Computed values

MgO (Fm-3m), +2.4% biaxial strain in the (001) plane, other dimensions held
functional: rigid-ion Morse (force field)
energy relative to the unstrained cell: 12.39 meV/atom
mean in-plane stress, positive in tension: 8.050 GPa

Al2CdMgSc2O8 (Pm), on the lattice of Sc2MgCdGa2O8
functional: DFT (PBEsol)
mean distance to the nearest neighbour: 1.969 Å
mean distance from the Al site to its 5 nearest neighbours: 1.901 Å

zinc tin nitride (R-3m)
functional: DFT (PBE)
volume: 11.6 Å³/atom

spinel cadmium indate
functional: DFT (PBE)
calculated band gap: 1.09 eV